First-principles data

interstitial Pt in amorphous Ru72B28, relaxed from the largest voids, mean over sites / r2SCAN (remark: not checked against measurements; a learned potential made the glass; other atoms move most in some hops) / solution energy at the easiest hop's saddle (against bulk Pt): 2.62 eV
interstitial W in amorphous W2C, relaxed from the largest voids, mean over sites / PBEsol on r²SCAN geometries (remark: the same calculation in r2SCAN missed its lab check; a learned potential made the glass; the glass settled further at some sites; an estimate, as the glass settled further at some sites; a lower path may be missing; some hops don't start from their lowest state; single hops understate the barrier to diffusion) / solution energy at the easiest hop's saddle (against bulk W): 3.00 eV
interstitial Ag in amorphous Ta36Si14N50, relaxed from the largest voids, mean over sites / RPBE on r²SCAN geometries (remark: the same calculation in r2SCAN missed its lab check; a learned potential made the glass; other atoms move most in some hops; some hops don't start from their lowest state; the glass settled further at some sites; an estimate, as the glass settled further at some sites; single hops understate the barrier to diffusion) / solution energy at the easiest hop's saddle (against bulk Ag): 3.09 eV
interstitial Cu in amorphous W4N, relaxed from the largest voids, mean over sites / r2SCAN (remark: this method missed its lab check; a learned potential made the glass; an estimate, as the glass settled further at some sites; single hops understate the barrier to diffusion) / solution energy at the easiest hop's saddle (against bulk Cu): 2.89 eV
interstitial P in amorphous Ta2N, relaxed from the largest voids, mean over sites / PBEsol on r²SCAN geometries (remark: the same calculation in r2SCAN missed its lab check; a learned potential made the glass; the glass settled further at some sites; other atoms move most in some hops; an estimate, as the glass settled further at some sites; single hops understate the barrier to diffusion) / solution energy at the easiest hop's saddle (against bulk P): -0.01 eV
interstitial Sb in amorphous Cu50Zr50, relaxed from the largest voids, mean over sites / RPBE on r²SCAN geometries (remark: not checked against measurements; a learned potential made the glass; other atoms move most in some hops) / solution energy at the easiest hop's saddle (against bulk Sb): 0.35 eV
interstitial Bi in amorphous Ta50C25N25, relaxed from the largest voids, mean over sites / r2SCAN (remark: this method missed its lab check; a learned potential made the glass; other atoms move most in some hops; an estimate, as the glass settled further at some sites; single hops understate the barrier to diffusion) / solution energy at the easiest hop's saddle (against bulk Bi): 6.53 eV
interstitial Rh in amorphous W2N, relaxed from the largest voids, mean over sites / r2SCAN (remark: this method missed its lab check; a learned potential made the glass; the glass settled further at some sites; an estimate, as the glass settled further at some sites; single hops understate the barrier to diffusion) / solution energy at the easiest hop's saddle (against bulk Rh): 1.70 eV